Calculated properties

At the r²SCAN+rVV10 with HSE06 band edges level, Im-3m Na(110) on Fm-3m Ar(110) (remark: this method failed a lab check: a barrier's change between two metals on one substrate) shows an electron injection barrier of 2.21 eV and a hole injection barrier of 8.20 eV.

At the r²SCAN+rVV10 level, a Fm-3m Au (111)/I4/mcm Fe2B (101) stack shows a separation work of 2.86 J m-2, a shortest interatomic distance across the interface of 2.26 Å and a Φ(Au) − Φ(Fe2B) of 1.02 eV.

At the HSE06+SOC level, the CdSe/Cd0.3125Mg0.6875Se heterojunction on a (001) Zn0.375Cd0.625Se substrate shows a ΔEc (Cd0.3125Mg0.6875Se relative to CdSe) of 0.835 eV, a ΔEv (CdSe relative to Cd0.3125Mg0.6875Se) of 0.536 eV, a calculated Eg(CdSe) of 1.33 eV and a calculated Eg(Cd0.3125Mg0.6875Se) of 2.70 eV.

According to r²SCAN+rVV10, Ni (111) deposited on Nb2O5 (110) (remark: this method failed a lab check: a work of adhesion's change between two substrates) has an ideal work of separation (W_sep) of 1.36 J m-2, a work of adhesion (lesser of the work of separation and twice the metal surface energy) of 1.36 J m-2 and a Young contact angle θY of 117 deg.

According to r²SCAN+rVV10 with HSE06 band edges, I4_1/amd Mo2N (001) on Pnma SrZrO3 (010) (remark: this method failed a lab check: a barrier's change between two metals on one substrate) has an electron injection barrier of 1.43 eV and a hole injection barrier of 3.87 eV.

According to r²SCAN+rVV10, a P6_3/mmc Ru (10-10)/Pm-3m SrZrO3 (100) stack (remark: this method failed a lab check: work of separation) has a separation work of 2.19 J m-2.

According to DFT-r2SCAN, Ir2Mg2Ta (I4/mmm) has a volume of 17 Å3/atom.

According to DFT-r2SCAN, Al2O3 with a Ru3Ti overlayer (remark: a learned potential made the glass) has a vacuum work function of the electrode cleaved from the insulator of 3.96 eV and an unrelaxed W_sep of 2.38 J m-2.

According to r²SCAN+rVV10 with HSE06 band edges, Fm-3m CaF2(110) on I41/a CaMoO4(001), fit 3 has a ΔEv (CaF2 relative to CaMoO4) of -1.65 eV and a ΔEc (CaF2 relative to CaMoO4) of 3.02 eV.

At the r²SCAN+rVV10 level, a Fm-3m Cu (111)/P6/mmm LaCu2 (0001) stack shows a separation work of 3.06 J m-2, a shortest interatomic distance across the interface of 2.46 Å and a Φ(Cu) − Φ(LaCu2) of 0.710 eV.

According to r²SCAN+rVV10, Ti2Si (I4/mcm) (partner: Cu(111)) has a Wad on Cu(111) (r²SCAN+rVV10) of 4.02 J m-2 and a ratio of work of adhesion to work of cohesion for the interface with Cu(111) (DFT, r2SCAN+rVV10) of 1.08.

According to a dielectric-dependent hybrid+SOC, the β-Al0.25Ga1.75O3/β-AlIn0.25Ga0.75O3 heterojunction on a (−201) β-AlIn0.25Ga0.75O3 substrate (remark: this method failed a lab check: barrier for holes) has a ΔEv (β-Al0.25Ga1.75O3 relative to β-AlIn0.25Ga0.75O3) of 0.00435 eV.

According to r²SCAN+rVV10, an I4/mmm In (101)/P6_3mc CdSe (0001)A stack (remark: this method failed a lab check: work of separation) has a separation work of 0.536 J m-2.

According to r²SCAN+rVV10 with HSE06 band edges, F-43m CdS (110) on top of P3_121 BeF2 (10-11) has a ΔEv (CdS relative to BeF2) of 4.72 eV and a ΔEc (CdS relative to BeF2) of -4.23 eV.

According to a dielectric-dependent hybrid+SOC, the LaScO3/CaSnO3 heterojunction on a (001) LaScO3 substrate (remark: this method failed a lab check: barrier for electrons) has a ΔEc (CaSnO3 relative to LaScO3) of -2.33 eV.

According to r²SCAN+rVV10 with HSE06 band edges, Fm-3m Tl2PtCl6 (111) on top of Fm-3m BaF2 (111) has a ΔEv (Tl2PtCl6 relative to BaF2) of 1.85 eV and a ΔEc (Tl2PtCl6 relative to BaF2) of -4.43 eV.

According to r²SCAN+rVV10, a Fm-3m CaO (100)/Pn-3m SiC2N4 (100) stack has a shortest interatomic distance across the interface of 1.65 Å.

According to DFT-HSE06, Ca2HfO6Sn (P2_1/c) has a calculated direct gap Eg^dir of 6.20 eV and a calculated E_gap with SO coupling of 6.10 eV.

According to DFT-r2SCAN, SiO2 with an Ir3Pt overlayer (remark: a learned potential made the glass) has an EWF of 5.13 eV, a vacuum work function of the electrode cleaved from the insulator of 5.26 eV and an unrelaxed W_sep of 0.632 J m-2.

According to r²SCAN+rVV10, Ir (001) deposited on baddeleyite-type ZrO2 (−111) (remark: this method failed a lab check: a work of adhesion's change between two substrates) has an ideal work of separation (W_sep) of 1.67 J m-2, a work of adhesion (lesser of the work of separation and twice the metal surface energy) of 1.67 J m-2 and a Young contact angle θY of 122 deg.

At the r²SCAN+rVV10 level, a F-43m ZnSe (110)/Cm AlGa3N4 (010) [wurtzite (11-20)] stack shows a separation work of 0.783 J m-2, a shortest interatomic distance across the interface of 1.96 Å and an interfacial dipole energy of 0.201 eV.

At the r²SCAN+rVV10 level, an Im-3m V (100)/Fm-3m CaS (100) stack (remark: this method failed a lab check: work of separation) shows a separation work of 1.15 J m-2.

According to r²SCAN+rVV10, a Fm-3m LaS (100)/Fm-3m TbAs (100) stack has a separation work of 1.81 J m-2, a shortest interatomic distance across the interface of 2.91 Å and a Φ(LaS) − Φ(TbAs) of -1.94 eV.

At the r²SCAN+rVV10 level, a P6_3/mmc Ru (0001)/Fm-3m Li2Te (111) stack shows a shortest interatomic distance across the interface of 2.68 Å and an interfacial dipole energy of 2.91 eV.

At the r²SCAN+rVV10 with HSE06 band edges level, Fd-3m YPt2 (110) on F-43m AlSb (110) (remark: this method failed a lab check: a barrier's change between two metals on one substrate) shows an electron injection barrier of 1.01 eV and a hole injection barrier of 0.542 eV.

According to r²SCAN+rVV10 with HSE06 band edges, R-3m NiCl2 (0001) on top of Fm-3m CaF2 (111) has a ΔEv (NiCl2 relative to CaF2) of 1.48 eV and a ΔEc (NiCl2 relative to CaF2) of -3.77 eV.

According to r²SCAN+rVV10, P63/mmc MoS2(0001) on P63/mmc BN(0001) has a separation work of 0.341 J m-2, a shortest interatomic distance across the interface of 3.38 Å and an interfacial dipole energy of 0.241 eV.

At the DFT-r2SCAN level, Cs3ScNb2O8 (P-3m1) shows a D_calc of 4.62 g/cm3, a decomposition energy ΔEd (compound minus competing phases) of 27 meV atom⁻¹ and an E_coh per atom of 5.78 eV/atom.

According to DFT-PBEsol, ErOs (Pm-3m) has a bulk modulus B of 154 GPa.

According to r²SCAN+rVV10, YZrTe2 (P-3m1) has a D_calc of 6.86 g/cm3, a decomposition energy ΔEd (compound minus competing phases) of 141 meV atom⁻¹, an E_coh per atom of 5.05 eV/atom and a DOS at the Fermi level of 0.74 per eV per atom.

At the r²SCAN+rVV10 level, Ta (110) deposited on MgO (110) (remark: this method failed a lab check: a work of adhesion's change between two substrates) shows an ideal work of separation (W_sep) of 2.28 J m-2, a work of adhesion (lesser of the work of separation and twice the metal surface energy) of 2.28 J m-2 and a Young contact angle θY of 102 deg.

At the r²SCAN+rVV10 level, a Fm-3m Ag (100)/P4/mmm MnPd (001) stack shows a separation work of 3.05 J m-2, a shortest interatomic distance across the interface of 2.85 Å and a Φ(Ag) − Φ(MnPd) of -0.349 eV.